| Formula | Space group | Theory | Remark | Lowest zone-centre optic mode frequency (negative when imaginary) [1/cm] |
|---|---|---|---|---|
| SrMgAg2In2 | P-3m1 | PET-OMat-S (machine-learned potential) | - | 40.92 |
| Hf2SnSSe5 | Cm | SevenNet-0+D3(BJ) (machine-learned potential) | - | 39.10 |
| HfNi2Si2 | P4/nmm | PET-OMat-S (machine-learned potential) | - | 81.52 |
| Sr3In4Al2 | C2/m | PBEsol | - | 38.96 |
| Sc4Pd2AuGa | R-3m | PBEsol | - | 36.60 |
| CoPt3Ni3 | Imm2 | PBEsol | - | 64.29 |
| WRu2Al | Fm-3m | PET-MAD-S 1.6 (machine-learned potential) | - | 133.9 |
| Sc2S2Se | Immm | PBEsol | - | 69.59 |
| TiWN | I41md | PET-MAD-S 1.6 (machine-learned potential) | - | 132.8 |
| Au2SnSb | R-3m | PBEsol | - | 79.98 |
| Zn2SeTe | I-42d | PBEsol | - | 59.51 |
| MgNi2Cu3 | R-3m | MACE-MPA-0 (machine-learned potential) | - | 91.66 |
| RuCuZn2 | R-3m | PBEsol | - | 81.97 |
| Li2TeCl6 | P-31m | rVV10 | - | 79.77 |
| Zr2AuAg | P4/mmm | PBEsol | - | 85.29 |
| ScBi3S6 | P21/m | PBEsol | - | 17.46 |
| Sr3Cd2P4 | C2/m | PET-OMat-S+D3(BJ) (machine-learned potential) | - | 81.88 |
| Bi2S2Te | R-3m | rVV10 | - | 42.67 |
| Zn2InAl2 | I4/mmm | PBEsol | - | 71.92 |
| HgZn4STe4 | Imm2 | Stillinger-Weber (force field) | - | 46.86 |
| MnAlSi | Pnma | PBEsol | - | 166.8 |
| MnNiCu2 | I4/mmm | MACE-MPA-0 (machine-learned potential) | - | 163.7 |
| HfNbCSn | P6_3mc | MACE-MPA-0 (machine-learned potential) | - | 58.78 |
| MoRu7 | P-6m2 | PBEsol | - | 66.08 |
| MgZrSb | P4/nmm | SOGGA | - | 92.85 |
| SrIn8 | I4/mmm | PET-OMAD-S (machine-learned potential) | doubtful: it relaxed to a cell whose proportions differ from the given one's by over 8% | 43.15 |
| YNbN2 | Pnma | SevenNet-0 (machine-learned potential) | - | 74.83 |
| Ti3S | Cmcm | PET-MAD-S 1.6 (machine-learned potential) | - | 145.5 |
| Ga5As4Sb | I-4 | PET-OMat-S+D3(BJ) (machine-learned potential) | - | 77.52 |
| YWO4 | Cmmm | MACE-MPA-0 (machine-learned potential) | - | 91.13 |
| PdAuBi4 | P2_1/c | PET-OMat-S (machine-learned potential) | - | 25.59 |
| Sr3RuC4 | C2/m | PET-OMat-S (machine-learned potential) | - | 72.08 |